Compound & System & Theory & Remark & Ga 2p XPS BE shift variability between sites where the probed atom is Ga (1 SD, n = 24) [eV] \\
\hline
amorphous Ga2O3 & nearest metal to an H on metal at an O vacancy holding one H (charge -1; with two electrons trapped on metals) & r²SCAN ΔSCF & not checked against measurements; a learned potential made the glass; some sites aren't minima in HSE06; some sites include a lasting rearrangement of the glass & 0.29 \\